DFT results

the gas-phase ion-pair formation e⁻ + ScHEt2 → ScEt2⁺ (rearranged) + H⁻ + e⁻; B2GP-PLYP-D3(BJ)//ωB97X-D3(BJ) (remark: not checked against measurements); thermodynamic energy threshold E_thr at 0 K: 7.96 eV
gas-phase dissociative ionization e⁻ + BMeBr2 → BMeBr⁺ + Br + 2 e⁻; CCSD(T)//ωB97X-D3(BJ) (remark: not checked against measurements); thermodynamic energy threshold E_thr at 0 K: 10.99 eV
the gas-phase dissociative ionization e⁻ + BH3(OH2) → BH3⁺ + H2O + 2 e⁻; PBE0-D3(BJ)//ωB97X-D3(BJ) (remark: not checked against measurements); thermodynamic energy threshold E_thr at 0 K: 12.30 eV
gas-phase ion-pair formation e⁻ + ZrCl4(thf) → ZrCl4⁻ + THF⁺ + e⁻, thf: tetrahydrofuran; r2SCAN-D4//ωB97X-D3(BJ) (remark: not checked against measurements); thermodynamic energy threshold E_thr at 0 K: 8.30 eV
gas-phase ion-pair formation e⁻ + MoCpMe(CO)3 → MoCp(CO)3⁺ + CH3⁻ + e⁻; B2GP-PLYP-D3(BJ)//ωB97X-D3(BJ) (remark: not checked against measurements); thermodynamic energy threshold E_thr at 0 K: 9.35 eV
gas-phase ion-pair formation e⁻ + GeH(OMe) → Ge(OMe)⁺ + H⁻ + e⁻; B2GP-PLYP-D3(BJ)//ωB97X-D3(BJ) (remark: not checked against measurements); thermodynamic energy threshold E_thr at 0 K: 8.72 eV
gas-phase dissociative ionization e⁻ + Mo(NtBu)2(OH) → Mo(NtBu)2 + OH⁺ + 2 e⁻; r2SCAN-D4//ωB97X-D3(BJ) (remark: not checked against measurements; a ground state's spin is unsure); thermodynamic energy threshold E_thr at 0 K: 17.77 eV
reaction SiF2Cl(g) + e⁻ → SiFCl(g) + F⁻(g); CCSD(T)//ωB97X-D3(BJ) (remark: not checked against measurements); thermodynamic energy threshold E_thr at 0 K: 1.24 eV
the gas-phase dissociative ionization e⁻ + TiCpBr → TiCp + Br⁺ + 2 e⁻; ωB97M-V//ωB97X-D3(BJ) (remark: not checked against measurements; a ground state's spin is unsure); thermodynamic energy threshold E_thr at 0 K: 16.56 eV
reaction AsOBr2(g) + e⁻ → AsBr2(g) + O⁻(g); r2SCAN-D4//ωB97X-D3(BJ) (remark: not checked against measurements); thermodynamic energy threshold E_thr at 0 K: 2.08 eV
the gas-phase dissociative electron attachment e⁻ + AlCl2(NMe3) → AlCl(NMe3) + Cl⁻; CCSD(T)//ωB97X-D3(BJ) (remark: not checked against measurements); thermodynamic energy threshold E_thr at 0 K: 0.25 eV
reaction SiOF(g) + e⁻ → SiO⁻(g) + F(g); B2GP-PLYP-D3(BJ)//ωB97X-D3(BJ) (remark: not checked against measurements); thermodynamic energy threshold E_thr at 0 K: 3.53 eV
gas-phase dissociative electron attachment e⁻ + Si(iPr)F2 → Si(iPr)F + F⁻; r2SCAN-D4//ωB97X-D3(BJ) (remark: not checked against measurements); thermodynamic energy threshold E_thr at 0 K: 2.22 eV
gas-phase dissociative ionization e⁻ + InEt(hmds) → In(hmds)⁺ + C2H5 + 2 e⁻, hmds: bis(trimethylsilyl)amido; B2GP-PLYP-D3(BJ)//ωB97X-D3(BJ) (remark: not checked against measurements); thermodynamic energy threshold E_thr at 0 K: 8.07 eV
S⁻ formation from gas-phase CdS by electron attachment with loss of atomic Cd; B2GP-PLYP-D3(BJ)//ωB97X-D3(BJ) (remark: not checked against measurements); thermodynamic energy threshold E_thr at 0 K: -1.01 eV
gas-phase dissociative electron attachment e⁻ + Ru(CO)3(NCMe) → Ru(CO)3⁻ + MeCN, NCMe: acetonitrile; PBE0-D3(BJ)//ωB97X-D3(BJ) (remark: not checked against measurements); thermodynamic energy threshold E_thr at 0 K: -0.35 eV